Within optB86b-vdW, an antiparallel bilayer of GaS on H-MoTe2 midway between AbA BaaB and AbA CbbC stacking (sites lettered from the bottom, anions in capitals, strained to a common lattice) (remark: not checked against measurements; sensitive to the choice of valence shells) is found to have an energy relative to AbA BaaB stacking of 19.77 meV per unit cell and an interlayer distance between facing atomic planes of 3.444 Å.
a bilayer of GaSe-type Ga2SSe (Se-Ga-Ga-S from the bottom) on H-MoTe2 with its upper layer shifted 7/12 of the cell's long diagonal from AbA AccA stacking (sites lettered from the bottom, anions in capitals, strained to a common lattice, AbA BaaB is at 1/3) was studied in r²SCAN+rVV10 (remark: not checked against measurements), where its energy relative to AbA BaaB stacking equals 20.20 meV per unit cell, its interlayer distance between facing atomic planes equals 3.570 Å and its electrostatic potential difference (vacuum above minus vacuum below) equals -160.1 mV.
Within HSE06-D3(BJ) on r²SCAN+rVV10 geometries, an antiparallel bilayer of GaSe-type AlS on H-MoTe2 in AbA CbbC stacking (bottom-up stacking notation, uppercase anions, strained into a commensurate 1×1 cell) (remark: not checked against measurements; sensitive to the layer spacing, which this method didn't relax) is found to have an energy relative to AbA BaaB stacking of 17.87 meV per unit cell.